Relaxed structures from a DFT study of Sn at the (10-13)[1-210] symmetric tilt grain boundary in hcp Ru

They can include metastable forms and reference structures, such as a clean host or a free molecule. Learned potentials proposed many of the starting structures, and made any amorphous part.

A slab (Ru132Sn), relaxed in r2SCAN with the first 18 atoms held:
133
Lattice="8.1123 0 0 4.0562 8.2173 0 0 0 38.53" pbc="T T F"
Ru 3.381 5.483 18.54
Ru 6.085 5.483 18.54
Ru 8.789 5.483 18.54
Ru 2.029 1.065 18.611
Ru 4.733 1.065 18.611
Ru 7.437 1.065 18.611
Ru 2.029 3.547 19.868
Ru 4.733 3.547 19.868
Ru 7.437 3.547 19.868
Ru 4.733 7.319 19.875
Ru 7.437 7.319 19.875
Ru 10.141 7.319 19.875
Ru 2.029 1.07 21.126
Ru 4.733 1.07 21.126
Ru 7.437 1.07 21.126
Ru 3.381 5.483 21.204
Ru 6.085 5.483 21.204
Ru 8.789 5.483 21.204
Sn 8.788 6.622 5.235
Ru 2.021 0.901 6.489
Ru 4.737 0.892 6.452
Ru 7.451 0.9 6.489
Ru 4.734 4.652 6.686
Ru 7.429 4.659 6.666
Ru 10.151 4.662 6.667
Ru 4.734 7.176 7.551
Ru 7.403 7.159 7.58
Ru 10.178 7.16 7.579
Ru 3.39 2.709 7.718
Ru 6.08 2.709 7.718
Ru 8.791 2.714 7.695
Ru 3.38 5.114 8.777
Ru 6.089 5.114 8.777
Ru 8.79 5.115 8.774
Ru 2.021 0.666 8.995
Ru 4.734 0.658 8.978
Ru 7.447 0.666 8.995
Ru 2.032 3.119 9.988
Ru 4.733 3.113 9.992
Ru 7.435 3.119 9.988
Ru 4.734 6.899 10.197
Ru 7.434 6.892 10.196
Ru 10.146 6.892 10.195
Ru 0.678 1.117 11.213
Ru 3.384 1.117 11.206
Ru 6.084 1.118 11.205
Ru 3.38 4.876 11.401
Ru 6.085 4.876 11.4
Ru 8.789 4.875 11.393
Ru 6.086 7.315 12.407
Ru 8.79 7.318 12.412
Ru 11.493 7.315 12.407
Ru 2.029 2.889 12.628
Ru 4.733 2.89 12.633
Ru 7.436 2.889 12.628
Ru 4.733 5.336 13.646
Ru 7.439 5.336 13.646
Ru 10.14 5.335 13.646
Ru 0.677 0.891 13.839
Ru 3.381 0.891 13.838
Ru 6.086 0.891 13.837
Ru 3.381 3.334 14.867
Ru 6.086 3.334 14.868
Ru 8.79 3.333 14.868
Ru 6.084 7.101 15.045
Ru 8.788 7.101 15.043
Ru 11.493 7.101 15.045
Ru 2.029 1.335 16.026
Ru 4.733 1.337 16.026
Ru 7.437 1.335 16.025
Ru 4.732 5.095 16.296
Ru 7.437 5.094 16.295
Ru 10.141 5.094 16.296
Ru 4.733 7.536 17.251
Ru 7.437 7.535 17.25
Ru 10.141 7.535 17.25
Ru 3.379 3.081 17.549
Ru 6.084 3.081 17.549
Ru 8.788 3.081 17.549
Ru 3.379 3.079 22.199
Ru 6.084 3.079 22.199
Ru 8.788 3.079 22.2
Ru 4.733 7.538 22.492
Ru 7.437 7.538 22.492
Ru 10.141 7.538 22.492
Ru 4.733 5.104 23.445
Ru 7.437 5.104 23.445
Ru 10.141 5.104 23.445
Ru 2.029 1.346 23.711
Ru 4.733 1.346 23.711
Ru 7.437 1.346 23.711
Ru 6.085 7.109 24.688
Ru 8.789 7.109 24.688
Ru 11.494 7.109 24.688
Ru 3.381 3.345 24.869
Ru 6.086 3.345 24.869
Ru 8.79 3.345 24.869
Ru 0.676 0.889 25.909
Ru 3.381 0.889 25.909
Ru 6.085 0.889 25.909
Ru 4.734 5.324 26.107
Ru 7.438 5.324 26.107
Ru 10.142 5.324 26.107
Ru 2.029 2.882 27.115
Ru 4.733 2.882 27.115
Ru 7.437 2.882 27.115
Ru 6.086 7.331 27.326
Ru 8.79 7.331 27.326
Ru 11.494 7.331 27.326
Ru 3.382 4.897 28.337
Ru 6.086 4.897 28.337
Ru 8.79 4.897 28.337
Ru 0.677 1.12 28.539
Ru 3.381 1.12 28.539
Ru 6.085 1.12 28.539
Ru 4.734 6.872 29.543
Ru 7.438 6.872 29.542
Ru 10.142 6.872 29.542
Ru 2.03 3.127 29.728
Ru 4.734 3.127 29.728
Ru 7.438 3.127 29.728
Ru 2.031 0.725 30.812
Ru 4.735 0.725 30.812
Ru 7.439 0.725 30.812
Ru 3.382 5.176 30.997
Ru 6.086 5.176 30.997
Ru 8.79 5.176 30.997
Ru 3.382 2.685 31.823
Ru 6.086 2.685 31.823
Ru 8.79 2.684 31.823
Ru 4.735 7.115 32.035
Ru 7.439 7.115 32.035
Ru 10.143 7.115 32.035

A slab (Ru131Sn), relaxed in r2SCAN with the first 18 atoms held:
132
Lattice="8.1123 0 0 4.0562 8.2173 0 0 0 38.53" pbc="T T F"
Ru 3.381 5.483 18.54
Ru 6.085 5.483 18.54
Ru 8.789 5.483 18.54
Ru 2.029 1.065 18.611
Ru 4.733 1.065 18.611
Ru 7.437 1.065 18.611
Ru 2.029 3.547 19.868
Ru 4.733 3.547 19.868
Ru 7.437 3.547 19.868
Ru 4.733 7.319 19.875
Ru 7.437 7.319 19.875
Ru 10.141 7.319 19.875
Ru 2.029 1.07 21.126
Ru 4.733 1.07 21.126
Ru 7.437 1.07 21.126
Ru 3.381 5.483 21.204
Ru 6.085 5.483 21.204
Ru 8.789 5.483 21.204
Ru 2.026 0.896 6.487
Ru 4.73 0.896 6.487
Ru 7.434 0.896 6.487
Ru 4.728 4.679 6.697
Ru 7.433 4.679 6.697
Ru 10.137 4.679 6.697
Ru 4.729 7.172 7.522
Ru 7.433 7.172 7.522
Ru 10.137 7.172 7.522
Ru 3.378 2.722 7.711
Ru 6.082 2.722 7.711
Ru 8.786 2.722 7.711
Ru 3.377 5.124 8.789
Ru 6.081 5.124 8.789
Ru 8.786 5.124 8.789
Ru 2.025 0.653 8.981
Ru 4.729 0.652 8.981
Ru 7.433 0.653 8.98
Ru 2.025 3.12 9.99
Ru 4.729 3.12 9.99
Ru 7.433 3.12 9.99
Ru 4.729 6.898 10.186
Ru 7.434 6.898 10.186
Ru 10.138 6.898 10.186
Ru 0.674 1.119 11.203
Ru 3.378 1.119 11.203
Ru 6.082 1.119 11.203
Ru 3.377 4.875 11.403
Ru 6.081 4.875 11.403
Ru 8.786 4.875 11.403
Ru 6.082 7.314 12.403
Ru 8.786 7.314 12.403
Ru 11.49 7.314 12.403
Ru 2.025 2.891 12.629
Ru 4.729 2.891 12.629
Ru 7.434 2.89 12.629
Ru 4.731 5.337 13.646
Ru 7.435 5.337 13.646
Ru 10.139 5.337 13.646
Ru 0.674 0.89 13.832
Ru 3.378 0.89 13.832
Ru 6.083 0.89 13.832
Ru 3.379 3.335 14.866
Ru 6.083 3.335 14.867
Ru 8.787 3.335 14.867
Ru 6.082 7.103 15.044
Ru 8.786 7.103 15.044
Ru 11.49 7.103 15.045
Ru 2.027 1.337 16.024
Ru 4.731 1.337 16.023
Ru 7.436 1.337 16.023
Ru 4.731 5.095 16.295
Ru 7.435 5.095 16.296
Ru 10.139 5.095 16.295
Ru 4.732 7.535 17.249
Ru 7.436 7.536 17.249
Ru 10.14 7.535 17.249
Ru 3.379 3.081 17.548
Ru 6.083 3.081 17.548
Ru 8.787 3.081 17.548
Ru 3.38 3.083 22.193
Ru 6.084 3.08 22.2
Ru 8.787 3.08 22.199
Ru 4.733 7.541 22.493
Ru 7.437 7.54 22.492
Ru 10.142 7.541 22.493
Ru 4.731 5.107 23.444
Ru 7.437 5.106 23.447
Ru 10.142 5.107 23.444
Ru 7.437 1.347 23.715
Ru 2.028 1.351 23.709
Ru 4.734 1.351 23.709
Ru 6.086 7.113 24.686
Ru 8.788 7.113 24.686
Ru 11.493 7.113 24.692
Ru 3.381 3.342 24.878
Ru 6.086 3.349 24.869
Ru 8.789 3.349 24.869
Ru 0.676 0.885 25.915
Ru 3.381 0.899 25.906
Ru 6.085 0.886 25.914
Ru 4.736 5.332 26.105
Ru 7.437 5.329 26.108
Ru 10.139 5.331 26.105
Ru 2.029 2.889 27.12
Ru 4.732 2.889 27.12
Ru 7.437 2.885 27.117
Ru 6.082 7.337 27.319
Ru 8.794 7.337 27.32
Ru 11.494 7.332 27.339
Ru 3.38 4.897 28.338
Ru 6.09 4.906 28.342
Ru 8.784 4.906 28.342
Ru 0.679 1.122 28.535
Ru 3.381 1.12 28.546
Ru 6.083 1.122 28.535
Ru 4.746 6.881 29.55
Ru 7.437 6.912 29.53
Ru 10.128 6.881 29.55
Ru 2.014 3.144 29.735
Ru 4.747 3.145 29.736
Ru 7.436 3.125 29.745
Ru 7.438 0.717 30.815
Ru 2.036 0.757 30.769
Ru 4.727 0.757 30.769
Ru 6.063 5.11 30.945
Ru 8.811 5.111 30.945
Ru 3.381 5.188 31
Ru 3.381 2.715 31.821
Ru 6.091 2.665 31.851
Ru 8.782 2.666 31.851
Ru 4.667 7.118 32.063
Ru 10.207 7.118 32.064
Sn 7.438 7.089 32.423

A slab (Ru132Sn), relaxed in r2SCAN with the first 18 atoms held:
133
Lattice="8.1123 0 0 4.0562 8.2173 0 0 0 38.53" pbc="T T F"
Ru 3.381 5.483 18.54
Ru 6.085 5.483 18.54
Ru 8.789 5.483 18.54
Ru 2.029 1.065 18.611
Ru 4.733 1.065 18.611
Ru 7.437 1.065 18.611
Ru 2.029 3.547 19.868
Ru 4.733 3.547 19.868
Ru 7.437 3.547 19.868
Ru 4.733 7.319 19.875
Ru 7.437 7.319 19.875
Ru 10.141 7.319 19.875
Ru 2.029 1.07 21.126
Ru 4.733 1.07 21.126
Ru 7.437 1.07 21.126
Ru 3.381 5.483 21.204
Ru 6.085 5.483 21.204
Ru 8.789 5.483 21.204
Sn 8.788 2.879 5.061
Ru 2.041 0.885 6.455
Ru 4.734 0.888 6.497
Ru 7.426 0.883 6.455
Ru 4.732 4.683 6.701
Ru 7.41 4.702 6.664
Ru 10.167 4.706 6.665
Ru 4.733 7.186 7.506
Ru 7.441 7.16 7.535
Ru 10.138 7.161 7.533
Ru 3.388 2.725 7.728
Ru 6.081 2.724 7.727
Ru 8.791 2.704 7.788
Ru 3.386 5.121 8.803
Ru 6.08 5.121 8.802
Ru 8.788 5.125 8.774
Ru 4.733 0.649 8.986
Ru 2.032 0.659 8.977
Ru 7.434 0.659 8.978
Ru 2.037 3.115 9.999
Ru 4.732 3.118 9.987
Ru 7.428 3.115 9.999
Ru 4.733 6.905 10.184
Ru 7.438 6.888 10.188
Ru 10.14 6.888 10.188
Ru 0.677 1.121 11.207
Ru 3.38 1.115 11.207
Ru 6.086 1.115 11.207
Ru 3.379 4.876 11.412
Ru 6.086 4.876 11.411
Ru 8.788 4.878 11.403
Ru 6.085 7.314 12.408
Ru 8.789 7.313 12.408
Ru 11.493 7.314 12.407
Ru 2.028 2.89 12.638
Ru 4.732 2.889 12.635
Ru 7.436 2.89 12.638
Ru 7.436 5.336 13.649
Ru 10.143 5.336 13.649
Ru 4.733 5.335 13.65
Ru 0.676 0.892 13.833
Ru 3.38 0.888 13.832
Ru 6.085 0.888 13.832
Ru 3.381 3.333 14.87
Ru 6.085 3.333 14.87
Ru 8.789 3.334 14.872
Ru 6.084 7.102 15.047
Ru 8.788 7.102 15.046
Ru 11.492 7.102 15.047
Ru 2.029 1.336 16.025
Ru 4.733 1.336 16.025
Ru 7.437 1.336 16.025
Ru 4.732 5.095 16.296
Ru 7.436 5.094 16.297
Ru 10.141 5.094 16.297
Ru 4.733 7.535 17.251
Ru 7.437 7.535 17.25
Ru 10.141 7.535 17.25
Ru 3.379 3.081 17.55
Ru 6.083 3.081 17.55
Ru 8.788 3.081 17.55
Ru 3.379 3.079 22.199
Ru 6.083 3.079 22.199
Ru 8.788 3.079 22.199
Ru 4.733 7.538 22.492
Ru 7.437 7.538 22.492
Ru 10.141 7.538 22.492
Ru 4.733 5.104 23.445
Ru 7.437 5.104 23.445
Ru 10.141 5.104 23.445
Ru 2.029 1.346 23.71
Ru 4.733 1.346 23.71
Ru 7.437 1.346 23.71
Ru 6.085 7.109 24.687
Ru 8.789 7.109 24.687
Ru 11.494 7.109 24.687
Ru 3.381 3.345 24.869
Ru 6.085 3.345 24.869
Ru 8.79 3.345 24.869
Ru 0.676 0.889 25.908
Ru 3.38 0.889 25.908
Ru 6.085 0.889 25.908
Ru 4.733 5.324 26.106
Ru 7.438 5.324 26.106
Ru 10.142 5.324 26.106
Ru 2.029 2.882 27.114
Ru 4.733 2.882 27.114
Ru 7.437 2.882 27.114
Ru 6.086 7.331 27.325
Ru 8.79 7.332 27.325
Ru 11.494 7.331 27.325
Ru 3.381 4.897 28.336
Ru 6.086 4.897 28.336
Ru 8.79 4.897 28.336
Ru 0.677 1.12 28.538
Ru 3.381 1.12 28.538
Ru 6.085 1.12 28.538
Ru 4.734 6.872 29.541
Ru 7.438 6.872 29.541
Ru 10.142 6.872 29.541
Ru 2.03 3.127 29.727
Ru 4.734 3.127 29.727
Ru 7.438 3.127 29.727
Ru 2.031 0.726 30.811
Ru 4.735 0.726 30.811
Ru 7.439 0.726 30.811
Ru 3.381 5.176 30.996
Ru 6.086 5.176 30.996
Ru 8.79 5.176 30.996
Ru 3.381 2.685 31.822
Ru 6.085 2.685 31.822
Ru 8.79 2.685 31.822
Ru 4.735 7.115 32.034
Ru 7.439 7.115 32.034
Ru 10.143 7.115 32.034

A slab (Ru131Sn), relaxed in r2SCAN with the first 18 atoms held:
132
Lattice="8.1123 0 0 4.0562 8.2173 0 0 0 38.53" pbc="T T F"
Ru 3.381 5.483 18.54
Ru 6.085 5.483 18.54
Ru 8.789 5.483 18.54
Ru 2.029 1.065 18.611
Ru 4.733 1.065 18.611
Ru 7.437 1.065 18.611
Ru 2.029 3.547 19.868
Ru 4.733 3.547 19.868
Ru 7.437 3.547 19.868
Ru 4.733 7.319 19.875
Ru 7.437 7.319 19.875
Ru 10.141 7.319 19.875
Ru 2.029 1.07 21.126
Ru 4.733 1.07 21.126
Ru 7.437 1.07 21.126
Ru 3.381 5.483 21.204
Ru 6.085 5.483 21.204
Ru 8.789 5.483 21.204
Sn 7.438 4.687 6.294
Ru 2.026 0.878 6.471
Ru 4.74 0.877 6.471
Ru 7.439 0.863 6.501
Ru 4.683 4.658 6.672
Ru 10.192 4.66 6.672
Ru 4.729 7.157 7.548
Ru 10.145 7.157 7.548
Ru 7.437 7.218 7.58
Ru 3.382 2.715 7.711
Ru 6.079 2.675 7.744
Ru 8.796 2.677 7.744
Ru 3.382 5.129 8.805
Ru 6.092 5.132 8.806
Ru 8.783 5.133 8.805
Ru 7.437 0.638 8.987
Ru 2.014 0.671 8.972
Ru 4.749 0.671 8.972
Ru 2.026 3.119 9.99
Ru 4.737 3.12 9.991
Ru 7.437 3.116 9.982
Ru 4.736 6.896 10.206
Ru 7.437 6.884 10.179
Ru 10.138 6.896 10.205
Ru 0.678 1.113 11.206
Ru 3.382 1.115 11.203
Ru 6.086 1.112 11.206
Ru 3.381 4.87 11.404
Ru 6.089 4.877 11.411
Ru 8.786 4.877 11.411
Ru 6.088 7.321 12.411
Ru 8.787 7.321 12.411
Ru 11.494 7.314 12.413
Ru 2.027 2.889 12.635
Ru 4.733 2.889 12.635
Ru 7.437 2.889 12.628
Ru 4.732 5.335 13.649
Ru 7.438 5.329 13.636
Ru 10.143 5.335 13.649
Ru 0.676 0.889 13.836
Ru 3.381 0.882 13.823
Ru 6.086 0.89 13.836
Ru 3.381 3.337 14.87
Ru 6.085 3.333 14.868
Ru 8.789 3.333 14.867
Ru 11.493 7.102 15.049
Ru 6.085 7.103 15.05
Ru 8.788 7.102 15.05
Ru 2.03 1.339 16.027
Ru 4.733 1.339 16.027
Ru 7.438 1.335 16.024
Ru 4.734 5.096 16.296
Ru 7.437 5.096 16.293
Ru 10.139 5.096 16.296
Ru 4.733 7.535 17.251
Ru 7.438 7.535 17.25
Ru 10.142 7.535 17.251
Ru 3.38 3.077 17.542
Ru 6.084 3.081 17.548
Ru 8.788 3.081 17.548
Ru 3.379 3.079 22.198
Ru 6.083 3.079 22.198
Ru 8.788 3.079 22.198
Ru 4.733 7.538 22.492
Ru 7.437 7.538 22.492
Ru 10.141 7.538 22.492
Ru 4.733 5.104 23.445
Ru 7.437 5.104 23.445
Ru 10.141 5.104 23.445
Ru 2.029 1.346 23.711
Ru 4.733 1.346 23.711
Ru 7.437 1.347 23.71
Ru 6.085 7.109 24.687
Ru 8.789 7.109 24.687
Ru 11.494 7.109 24.687
Ru 3.381 3.345 24.869
Ru 6.085 3.345 24.869
Ru 8.79 3.345 24.869
Ru 0.676 0.889 25.908
Ru 3.381 0.888 25.908
Ru 6.085 0.888 25.908
Ru 4.733 5.324 26.106
Ru 7.438 5.324 26.106
Ru 10.142 5.324 26.106
Ru 2.029 2.881 27.115
Ru 4.733 2.881 27.115
Ru 7.437 2.882 27.114
Ru 6.086 7.331 27.326
Ru 8.79 7.331 27.326
Ru 11.494 7.331 27.326
Ru 3.382 4.897 28.336
Ru 6.086 4.897 28.336
Ru 8.79 4.897 28.336
Ru 0.677 1.12 28.539
Ru 3.381 1.12 28.539
Ru 6.085 1.12 28.539
Ru 4.734 6.872 29.542
Ru 7.438 6.871 29.542
Ru 10.142 6.872 29.542
Ru 2.03 3.127 29.727
Ru 4.734 3.127 29.727
Ru 7.438 3.127 29.727
Ru 2.031 0.725 30.811
Ru 4.735 0.725 30.811
Ru 7.439 0.725 30.811
Ru 3.382 5.176 30.996
Ru 6.086 5.176 30.996
Ru 8.79 5.176 30.996
Ru 3.381 2.684 31.822
Ru 6.085 2.684 31.822
Ru 8.79 2.684 31.822
Ru 4.735 7.115 32.035
Ru 7.439 7.115 32.035
Ru 10.143 7.115 32.035
